Calculations on a Si vacancy near the interface of SiO2 on Si0.5Ge0.5(001) strained to Si (0.9 Å into the Si0.5Ge0.5 from interface 1, at a site bonded to 1 Ge + 2 O + 1 Si) with DFT (r2SCAN) (remark: one site in one model; shallow levels aren't counted; the defect moves or rebonds away from this site) yield a preferred charge state in the p-type limit (Fermi level at the Si0.5Ge0.5 VBM) of 0.00 e and a lowest-energy charge state with the Fermi level at the Si0.5Ge0.5 CBM of -1 e.